Simulation summary

formula; case; method; inclination to the c axis of the motion of the boron atom in the defect [°]
gallium nitride; B–N complex (B(Ga)–N(i)), charge +3, Cs symmetry, local vibrational mode: the 4th highest of 13; DFT-r2SCAN; 58